Computed values

When H2 adsorbed on a full inhibitor layer of hexafluoroacetylacetone (enol) (bound by Hhfac + NH2* → C5HO2F6* + NH3; 1.7 per nm²) on amorphous Si3N4, surface groups: 4.3 NH2/nm² + 4.3 NH/nm² (1.16 nm² surface unit cell) is calculated with r2SCAN+rVV10 (remark: this method missed its lab check on layers' densities and losses; one patch of a glass that a learned potential made; the slab has a lower form), the molecular adsorption energy, E(surface + molecule) − E(surface) − E(molecule) is -0.06 eV. We ran optB88-vdW//r2SCAN+rVV10 on Si2Cl6 adsorbed on a full inhibitor layer of aniline (bound by aniline → C6H6N* + ½ H2; 2.0 per nm²) on bare tungsten(110) (1.48 nm² surface unit cell) (remark: not checked against measurements) and found that its molecular adsorption energy, E(surface + molecule) − E(surface) − E(molecule) is -2.16 eV. When HfCl4 adsorbed on a full inhibitor layer of (dimethylamino)trimethylsilane (bound by SiMe3(NMe2) + H* → SiC3H9* + C2H7N; 2.7 per nm²), less one molecule per cell, on a-Al2O3 with a surface OH coverage of 7.2 per nm² (1.11 nm² surface unit cell) is calculated with HSE06-D3(BJ)//r2SCAN+rVV10 (remark: not checked against measurements; one patch of a glass that a learned potential made; the slab has a lower form), the molecular adsorption energy, E(surface + molecule) − E(surface) − E(molecule) is -2.00 eV. When bis(ethylcyclopentadienyl)ruthenium adsorbed on a full inhibitor layer of butanal (bound by butanal → C4H7O* + ½ H2; 5.6 per nm²) on bare (100) face of TiN (1.78 nm² surface unit cell) is calculated with rev-vdW-DF2//r2SCAN+rVV10 (remark: not checked against measurements), the molecular adsorption energy, E(surface + molecule) − E(surface) − E(molecule) is -0.68 eV. We ran r2SCAN+rVV10 on MoCl5 adsorbed on a-Ta2O5 with a surface OH coverage of 4.7 per nm² (1.27 nm² surface unit cell) (remark: not checked against measurements; includes a surface proton's move; one patch of a glass that a learned potential made; the slab has a lower form) and found that its molecular adsorption energy, E(surface + molecule) − E(surface) − E(molecule) is -2.54 eV. When bis(ethylcyclopentadienyl)ruthenium adsorbed on a full inhibitor layer of 1,3-dimethylimidazol-2-ylidene (bound by IMe → C5H7N2* + ½ H2; 3.8 per nm²), less one molecule per cell, on bare Ru(0001) (1.57 nm² cell) is calculated with rev-vdW-DF2//r2SCAN+rVV10 (remark: not checked against measurements), the molecular adsorption energy, E(surface + molecule) − E(surface) − E(molecule) is -0.85 eV. When Mo(CO)6 adsorbed on a full inhibitor layer of HCOOH (bound by HCOOH + OH* → CHO2* + H2O; 4.1 per nm²), less one molecule per cell, on amorphous SiO2 with 4.1 OH per nm² (1.45 nm² cell) is calculated with r2SCAN+rVV10 (remark: not checked against measurements; one patch of a glass that a learned potential made; the slab has a lower form), the molecular adsorption energy, E(surface + molecule) − E(surface) − E(molecule) is -0.88 eV. When C6H6 adsorbed on amorphous HfO2 with 6.7 OH per nm² (1.19 nm² cell) is calculated with r2SCAN+rVV10 (remark: not checked against measurements; one patch of a glass that a learned potential made), the molecular adsorption energy, E(surface + molecule) − E(surface) − E(molecule) is -0.73 eV. When bis(cyclopentadienyl)dimethylhafnium adsorbed on (3 NH2 + 1 NH3) per 4 top Al atoms on AlN(0001) (1.00 nm² surface unit cell) is calculated with rev-vdW-DF2//r2SCAN+rVV10 (remark: not checked against measurements; the polar slab has an unscreened field), the molecular adsorption energy, E(surface + molecule) − E(surface) − E(molecule) is -0.59 eV. We ran r2SCAN+rVV10 on tricarbonyl(trimethylenemethane)ruthenium adsorbed on a full inhibitor layer of butylamine (bound by BuNH2 → C4H10N* + ½ H2; 6.1 per nm²) on bare copper(111) (1.48 nm² surface unit cell) (remark: not checked against measurements) and found that its molecular adsorption energy, E(surface + molecule) − E(surface) − E(molecule) is -0.32 eV. We ran optB88-vdW//r2SCAN+rVV10 on MoCl5 adsorbed on a full inhibitor layer of ethanol (bound by EtOH → C2H5O* + ½ H2; 5.9 per nm²), less one molecule per cell, on bare molybdenum(110) (1.54 nm² surface unit cell) (remark: not checked against measurements; the inhibitors move aside, over an unknown barrier; the reference layer relaxed to a lower form) and found that its molecular adsorption energy, E(surface + molecule) − E(surface) − E(molecule) is -4.80 eV. When Hf(NO3)4 adsorbed on 2×1-reconstructed Si(100) with both atoms of each dimer terminated by one H apiece (1.18 nm² surface unit cell) is calculated with r2SCAN+rVV10 (remark: not checked against measurements; a lower, reacted state exists), the molecular adsorption energy, E(surface + molecule) − E(surface) − E(molecule) is -0.54 eV.